{"formula": "amorphous InGaZnO4 of low density (4.75 g/cm³)", "case": "O atom (bonded to 1 In and 2 Ga; 3.26 Å from the defect) at an O vacancy (charge +2; the missing O was bonded to 1 In, 1 Ga and 1 Zn; nearest metals Zn at 2.0 Å, In at 2.3 Å, Ga at 2.9 Å, Zn at 3.2 Å and Ga at 3.3 Å)", "xc": "HSE06 on r²SCAN geometries", "remark": "such values missed their lab check; a learned potential made the glass", "¹⁷O quadrupole coupling C_Q (eQV_zz/h) [MHz]": 5.88}
{"formula": "Ru(EtCp)(DMPD)–purge–HCOOH–purge sequence for thermal ALD of Ru on a Ru(0001) substrate", "case": "doses: 10 Pa for 2 s then 100 Pa for 10 s, with 5 s purges, dmpd: 2,4-dimethylpentadienyl", "xc": "a mean-field microkinetic model on RPBE//rev-vdW-DF2 (worse than guessing on published processes)", "remark": "this model missed its lab check; the model has no sink for the precursor's carbon, so any that stays limits growth; no growth of Ru; that may be false, as this functional puts deposition too far uphill", "net Ru atom uptake per ALD cycle at 100 °C [atoms/nm²]": 0.00, "net Ru atom uptake per ALD cycle at 200 °C [atoms/nm²]": 0.00, "net Ru atom uptake per ALD cycle at 300 °C [atoms/nm²]": 0.00, "net Ru atom uptake per ALD cycle at 400 °C [atoms/nm²]": 0.00}
{"formula": "gas-phase dissociative ionization e⁻ + GeMe3(dmae) → GeMe2(dmae)⁺ + CH3 + 2 e⁻", "case": "dmae: 2-dimethylaminoethoxo", "xc": "ωB97M-V//ωB97X-D3(BJ)", "remark": "not checked against measurements", "0 K thermochemical threshold energy [eV]": 7.78}
{"formula": "wurtzite AlN", "case": "stress-free, uniform polarization reversal through the layered hexagonal structure", "xc": "DFT (LDA)", "remark": "not checked against measurements", "ferroelectric switching barrier [meV per formula unit]": 194.1}
{"formula": "elementary step *SiBr₃ → *SiBr₂ + *Br on the Si/Ti-terminated (131) facet of TiSi₂ (C54 structure, a < b < c)", "xc": "harmonic transition-state theory on r²SCAN+rVV10//rev-vdW-DF2", "remark": "the same calculation in rev-vdW-DF2 missed its lab check on barriers; a reactant or product has no intact minimum; further bonds break past the saddle", "log10 of the forward rate constant in s⁻¹ at 200 °C": 11.5, "log10 of the forward rate constant in s⁻¹ at 300 °C": 11.8, "log10 of the forward rate constant in s⁻¹ at 400 °C": 11.9}
{"formula": "gaseous SiF3I⁻", "case": "doublet, anion of: trifluoroiodosilane", "xc": "ωB97X-D3(BJ)", "highest F Hirshfeld spin population": 0.09, "net Hirshfeld spin population at the I site": 0.33}
{"formula": "β-Si₃N₄(0001) surface with 6.0 Cl atoms and 6.0 NH groups per nm²", "case": "Mo(CO)6 adsorbed, 10 Pa gas pressure, 1.50 nm² cell", "xc": "transition-state theory on HSE06-D3(BJ)//r²SCAN+rVV10", "remark": "not checked against measurements", "lg θeq for molecular adsorption at 250 °C, with no reactions considered": -9.1}
{"formula": "polar orthorhombic (Pca21) Hf0.5Zr0.5O2 with Al on 6.25% of the cation sites, Sc on 6.25% of the cation sites and compensating vacancies on 3.12% of the O sites", "case": "stress-free, one quasi-random Hf14Zr14Al2Sc2O62 cell, single domain, axis 1 the long one and 3 along the polarization as counted from fluorite", "xc": "r²SCAN+rVV10", "remark": "a more distorted form of the stress-free polar phase is lower", "clamped-ion term e33^(0) [C/m²]": 0.57, "e33^int [C/m²]": -2.61, "clamped-ion elastic constant C33 [GPa]": 439}
{"formula": "slab model of the monoclinic HfO₂ (-111) surface (P21/c, free-standing, 5 cation layers)", "case": "adsorbate density 3 NH₃/44 Å² on each face", "xc": "r²SCAN+rVV10", "remark": "not checked against measurements", "distance between cation planes 1 and 2, counting inward from the surface (average of top and bottom faces) [Å]": 3.141, "distance between cation planes 2 and 3, counting inward from the surface (average of top and bottom faces) [Å]": 3.143}
{"formula": "gas-phase reaction TaCl5 + HF → TaFCl4 + HCl", "xc": "PBE0-D3(BJ)", "enthalpy change of the reaction at 298 K [kJ/mol]": -24.5, "ΔrS(298 K, 1 bar) [J/(mol K)]": 10}
{"formula": "hexagonal Si", "sg": "P6₃/mmc, no. 194", "case": "Si-site Bi substitution at the I3 (T2) fault lying in the (0001) plane, charge q = +1, vs. the same site in the bulk crystal", "xc": "HSE06 on r²SCAN geometries (VASP)", "remark": "not checked against measurements", "site energy at 1.2 Å from the fault center (hexagonal stacking) [eV]": -0.013, "site energy ΔE in a cubic (ABC) stacking environment, 2.0 Å from the central plane of the planar defect [eV]": 0.053}
{"formula": "the reaction CO2* → CO* + O* on Si-terminated hexagonal MoSi2(10-11)", "xc": "harmonic transition-state theory on rev-vdW-DF2", "remark": "this method missed its lab check on barriers", "log10 of the forward rate constant in s⁻¹ at 200 °C": 10.1, "log10 of the forward rate constant in s⁻¹ at 300 °C": 10.9, "log10 of the forward rate constant in s⁻¹ at 400 °C": 11.4, "log10(k_rev/s⁻¹) at 300 °C, per site at unit coverages": 0.7, "log10 γ at 300 °C, γ = reaction probability per gas-surface collision": -0.8}